Computed values

Ni7Si (Fm-3m), ion: Ni, by: vacancy, directions: 1 by a learned potential (on structures that it relaxed and DFT didn't) -> MLIP migration energy for vacancy-mediated Ni diffusion along the most favorable pathway 0.96 eV